Simulation summary

H2(HO)Si-OH molecule | ωB97M-V (Psi4) | dissociation energy of the Si–O bond 5.632 eV | reaction energy ΔE with a single F atom -1.175 eV